First-principles data

hybrid DFT (HSE06) predicts that a (110)-oriented PdCuZnAl surface (P4mm, no. 99) (t$_{film}$ = 6.4 Å) has a calculated band gap of 0.0 eV. DFT (PBEsol) gives Al$_2$PAs (C2/m, no. 12) a density of states within about 0.4 eV of the Fermi level of 0.215 states/eV per atom.